Crystal, Symmetry, Case, Theory, Result
Ga4AlPSb4, R3m, "zinc replacing gallium (site 3 of 4), on 1 of 12 sublattice sites", r2SCAN, density of states within about 0.4 eV of the Fermi level 0.135 states/eV per atom
W4Pt5Cu (101), P4/mmm, 10.8 Å slab, optPBE-vdW, work function 5.0 eV